Simulation summary

Task: estimate the PBEsol + transition-state theory with r2SCAN vibrations result for the point defect Ir_i in IrAl intermetallic (space group Pm-3m) (remark: the same calculation in r2SCAN missed its lab check on diffusion in compounds).
Answer: log10 D_d (D_d in cm²/s, diffusivity of the defect itself, T = 300 °C) -7.1

Task: estimate the HSE result for the H_i–N_O complex in anatase TiO2 (charge +1, spin 1/2, about Cs symmetry, nucleus: Ti with 5 O at 1.87 to 1.99 Å and 1 N at 2.07 Å, 2.07 Å from the atom with the most spin, mean of 2 alike) (remark: this charge is never the stable one).
Answer: isotropic hyperfine parameter a for ⁴⁷Ti 3.09 MHz, dipolar hyperfine constant T for ⁴⁷Ti (A∥ = a_iso + 2T) 0.21 MHz, ⁴⁷Ti quadrupolar coupling constant -19.2 MHz, η 0.70, Voronoi atomic spin population ρ -0.024 electrons and local s-channel spin population (PAW-sphere projection) -0.001 electrons